CaLa<sub>3</sub>Te<sub>4</sub> in Cmmm, no. 65, neutral Te monovacancy (V<sub>Te</sub>) (next to 1 Ca and 5 La), 32-atom cell by r2SCAN => average nearest-neighbor outward relaxation at the defect site -0.026 Å, largest displacement of a host atom 0.060 Å
ordered Ge<sub>1.5</sub>Si<sub>5.5</sub>C in P1, no. 1, neutral Si monovacancy (V<sub>Si</sub>) (site 9 of 11), 32-atom cell by r2SCAN => average nearest-neighbor outward relaxation at the defect site -0.480 Å, largest displacement of a host atom 1.629 Å
Rh<sub>2</sub>AsBi in P2<sub>1</sub>/c, no. 14, neutral antisite As on the Bi sublattice (As<sub>Bi</sub>), 32-atom cell by r2SCAN => average nearest-neighbor outward relaxation at the defect site -0.114 Å, largest displacement of a host atom 0.161 Å
MgCd<sub>4</sub>Zn<sub>3</sub>S<sub>8</sub> in Cm, no. 8, neutral S monovacancy (V<sub>S</sub>) (site 5 of 8), 32-atom cell by HSE06 => average nearest-neighbor outward relaxation at the defect site -0.238 Å, largest displacement of a host atom 0.656 Å
Sc<sub>3</sub>Ir<sub>2</sub>In<sub>3</sub> in P-62m, no. 189, neutral In monovacancy (V<sub>In</sub>), 24-atom cell by r2SCAN => average nearest-neighbor outward relaxation at the defect site 0.009 Å, largest displacement of a host atom 0.096 Å
Zr2Ir3PtSi4 in P-4m2, neutral Zr-on-Ir antisite (4-fold site), 40-atom cell by r2SCAN => average nearest-neighbor outward relaxation at the defect site 0.213 Å, largest displacement of a host atom 0.214 Å
Ni<sub>2</sub>Mo<sub>3</sub>O<sub>8</sub> in P6<sub>3</sub>mc, no. 186, neutral O monovacancy (V<sub>O</sub>) (next to 3 Mo), 26-atom cell by HSE06 => average nearest-neighbor outward relaxation at the defect site -0.015 Å, largest displacement of a host atom 0.063 Å
Cd<sub>5</sub>S<sub>2</sub>SeTe<sub>2</sub> in Cm, no. 8, neutral antisite Se on the S sublattice (Se<sub>S</sub>) (site 1 of 2), 30-atom cell by HSE06 => average nearest-neighbor outward relaxation at the defect site 0.086 Å, largest displacement of a host atom 0.090 Å
LiZrNiIn in F-43m, neutral Ni vacancy, 32-atom cell by r2SCAN => average nearest-neighbor outward relaxation at the defect site -0.037 Å, largest displacement of a host atom 0.050 Å
CaAg<sub>2</sub>GeF<sub>8</sub> in Cmmm, no. 65, neutral F monovacancy (V<sub>F</sub>) (3-fold site), 24-atom cell by r2SCAN => average nearest-neighbor outward relaxation at the defect site -0.392 Å, largest displacement of a host atom 0.677 Å
La<sub>2</sub>Rh<sub>4</sub>AuAs<sub>3</sub> in P-4m2, no. 115, neutral As monovacancy (V<sub>As</sub>) (4-fold site), 30-atom cell by r2SCAN => average nearest-neighbor outward relaxation at the defect site 0.237 Å, largest displacement of a host atom 0.358 Å
GaAl<sub>3</sub>P<sub>3</sub>As in Amm2, no. 38, neutral antisite Ga on the Al sublattice (Ga<sub>Al</sub>) (next to 1 As and 3 P), 32-atom cell by r2SCAN => average nearest-neighbor outward relaxation at the defect site 0.002 Å, largest displacement of a host atom 0.007 Å
ZrSHCl in R3m, no. 160, neutral Zr monovacancy (V<sub>Zr</sub>), 28-atom cell by r2SCAN+D3(BJ) => average nearest-neighbor outward relaxation at the defect site -1.274 Å, largest displacement of a host atom 1.850 Å
Mg<sub>3</sub>ScPt<sub>12</sub> in P4/mmm, no. 123, neutral antisite Sc on the Mg sublattice (Sc<sub>Mg</sub>) (site 1 of 2), 32-atom cell by r2SCAN => average nearest-neighbor outward relaxation at the defect site 0.012 Å, largest displacement of a host atom 0.036 Å
Hf<sub>2</sub>ZrSe<sub>2</sub>Te<sub>4</sub> in P3m1, no. 156, neutral Te monovacancy (V<sub>Te</sub>) (site 2 of 4), 36-atom cell by r2SCAN+D3(BJ) => average nearest-neighbor outward relaxation at the defect site -0.002 Å, largest displacement of a host atom 0.034 Å
Mg<sub>6</sub>CuGa<sub>2</sub> in P-62m, no. 189, neutral Mg monovacancy (V<sub>Mg</sub>) (12-fold site), 27-atom cell by r2SCAN => average nearest-neighbor outward relaxation at the defect site -0.107 Å, largest displacement of a host atom 0.282 Å
CaMn<sub>2</sub>Bi<sub>2</sub> in P-3m1, no. 164, neutral Mn monovacancy (V<sub>Mn</sub>), 30-atom cell by r2SCAN => average nearest-neighbor outward relaxation at the defect site -0.034 Å, largest displacement of a host atom 0.087 Å
Sc<sub>4</sub>GeO<sub>8</sub> in C2/m, no. 12, neutral O monovacancy (V<sub>O</sub>) (next to 2 Ge and 1 Sc), 26-atom cell by r2SCAN => average nearest-neighbor outward relaxation at the defect site 0.030 Å, largest displacement of a host atom 0.350 Å
Ge2Bi3SbTe8 in P1, neutral Te-on-Bi antisite (site 1 of 3), 28-atom cell by r2SCAN+rVV10 => average nearest-neighbor outward relaxation at the defect site 0.015 Å, largest displacement of a host atom 0.364 Å
Sc<sub>3</sub>Pd<sub>2</sub> in R-3, no. 148, neutral Pd monovacancy (V<sub>Pd</sub>), 30-atom cell by r2SCAN => average nearest-neighbor outward relaxation at the defect site -0.017 Å, largest displacement of a host atom 0.302 Å
Mg<sub>2</sub>Rh<sub>2</sub>Al in P4/mbm, no. 127, neutral antisite Rh on the Al sublattice (Rh<sub>Al</sub>), 40-atom cell by r2SCAN => average nearest-neighbor outward relaxation at the defect site 0.143 Å, largest displacement of a host atom 0.145 Å
Co<sub>3</sub>AlSi<sub>5</sub> in P-1, no. 2, neutral antisite Al on the Si sublattice (Al<sub>Si</sub>) (site 2 of 3), 36-atom cell by r2SCAN => average nearest-neighbor outward relaxation at the defect site 0.068 Å, largest displacement of a host atom 0.083 Å
ordered GaP<sub>0.625</sub>As<sub>0.375</sub> in P1, no. 1, neutral P monovacancy (V<sub>P</sub>) (site 5 of 5), 32-atom cell by r2SCAN => average nearest-neighbor outward relaxation at the defect site -0.123 Å, largest displacement of a host atom 0.486 Å
Hf7TiC6N2 in Cm, neutral C-on-N antisite (site 2 of 2), 32-atom cell by r2SCAN => average nearest-neighbor outward relaxation at the defect site -0.016 Å, largest displacement of a host atom 0.021 Å
Zr5Al2Sn in Fmmm, neutral Zr vacancy (14-fold site), 32-atom cell by r2SCAN => average nearest-neighbor outward relaxation at the defect site -0.003 Å, largest displacement of a host atom 0.080 Å
HfMnO4 in P2/c, neutral Mn vacancy, 24-atom cell by r2SCAN (remark: not the ground state; doubtful) => average nearest-neighbor outward relaxation at the defect site 0.188 Å, largest displacement of a host atom 0.269 Å
Y<sub>3</sub>Zn<sub>2</sub>Ga in P4/mmm, no. 123, neutral antisite Y on the Zn sublattice (Y<sub>Zn</sub>), 24-atom cell by r2SCAN => average nearest-neighbor outward relaxation at the defect site 0.145 Å, largest displacement of a host atom 0.198 Å
InGaAlP<sub>3</sub> in Cc, no. 9, neutral Al monovacancy (V<sub>Al</sub>), 36-atom cell by r2SCAN => average nearest-neighbor outward relaxation at the defect site -0.269 Å, largest displacement of a host atom 0.961 Å
TiPt<sub>3</sub>Se<sub>8</sub> in P-3m1, no. 164, neutral antisite Ti on the Pt sublattice (Ti<sub>Pt</sub>) (site 1 of 2), 36-atom cell by r2SCAN+D3(BJ) => average nearest-neighbor outward relaxation at the defect site 0.061 Å, largest displacement of a host atom 0.091 Å
BaCaZn<sub>2</sub>Ga<sub>2</sub> in P-3m1, no. 164, neutral Zn monovacancy (V<sub>Zn</sub>), 24-atom cell by r2SCAN => average nearest-neighbor outward relaxation at the defect site 0.194 Å, largest displacement of a host atom 0.211 Å
Cs2MgI4 in I4/mmm, neutral Mg vacancy, 35-atom cell by r2SCAN => average nearest-neighbor outward relaxation at the defect site 0.079 Å, largest displacement of a host atom 0.207 Å
Hf<sub>2</sub>NiAl<sub>3</sub> in R-3m, no. 166, neutral Ni monovacancy (V<sub>Ni</sub>), 24-atom cell by r2SCAN => average nearest-neighbor outward relaxation at the defect site 0.002 Å, largest displacement of a host atom 0.060 Å